[r2SCAN+rVV10] M-phase (P21/c) ZrO2 (110) film with 8 layers of metal ions and vacuum on both sides, with 3 × (O replaced by NH) on each face per 39 Å² cell (remark: not checked against measurements): mean bond length of NH bound to 3 cations (at the surface) = 2.23 Å, mean Bader charge of NH bound to 3 cations (at the surface) = -1.22 e, mean bond length of NH2 bound to 2 cations (at the surface) = 2.33 Å, mean Bader charge of NH2 bound to 2 cations (at the surface) = -0.66 e, mean bond length of O bound to 3 cations (at the surface) = 2.14 Å, mean Bader charge of O bound to 3 cations (at the surface) = -1.34 e